Ca₄H₆BrCl (C2/m, no. 12), (010) in-plane biaxial strain of -0.75%
functional: r²SCAN+D3(BJ)
E_strained − E_unstrained: 0.506 meV/atom
average in-plane stress (tensile positive): -0.769 GPa

CsRb2InBr3Cl (Pm), +0.8% biaxial strain in the (001) plane
functional: HSE06
calculated band gap Eg: 4.11 eV

CuSiSO₂ (Pmc2₁, no. 26)
functional: HSE06+D3(BJ)
remark: doubtful
formation enthalpy: -1.42 eV per atom

BaMn₂Bi₂ (I4/mmm, no. 139), at 0.5 GPa
functional: PBEsol
lowest optical phonon frequency at Γ (imaginary shown as negative): 45.62 cm^-1

SrAgAl₆ (P4/mmm, no. 123)
functional: PBEsol
electron-phonon resistivity at 300 K: 17.0 micro-ohm cm

TlCdInI6 (P312)
functional: MACE-MPA-0 (machine-learned potential)
volume per atom: 45.0 Å3/atom

MnBi₂O₆ (P3̄1m, no. 162)
functional: PBEsol
remark: not the ground state
bulk modulus B: 160 GPa

HfZrGe (P4/nmm, no. 129)
functional: PBEsol
remark: without LO-TO splitting
highest Γ-point phonon frequency: 226 cm^-1